Calculated properties

| formula | space group | theory | incompressibility [GPa] |
|---|---|---|---|
| Rh1 Ru2 Sc4 Sn1 | R-3m | r²SCAN | 133 |
| Sc1 Te3 | Cmcm | r2SCAN+rVV10 | 48 |
| Sc5Rh4In | P4/mmm | r²SCAN | 94 |
| Lu2 O5 Se2 Ti2 | I4/mmm | r²SCAN | 64 |